We ran r²SCAN+rVV10 on CuCdSi3As5 in Pca21 and found that its density is 4.87 g/cm³, its energy above competing phases is 16 meV/atom and its cohesive energy is 3.64 eV/atom. When CoGa2VTe6 (cobalt gallium vanadium telluride) in P63/mmc is calculated with r²SCAN+rVV10, the density is 6.26 g/cm³, the energy above competing phases is 100 meV/atom, the cohesive energy is 3.39 eV/atom and the states at Fermi level is 0.29 per eV per atom.